First-principles data

Within DFT (PBE), In4ISe2S [Cm] is found to have a ⟨d⟩ from the I site to its 2 NNs of 3.023 Å.